{"formula": "Na5CoSO2", "sg": "P4/mmm", "case": "-1.5% equibiaxial strain in (001), other strain components zero", "xc": "PBE0", "net moment [μB per atom]": 0.22}
{"formula": "BiSbSe3", "sg": "R3m", "xc": "r²SCAN+rVV10", "energy of formation [eV per atom]": -0.36}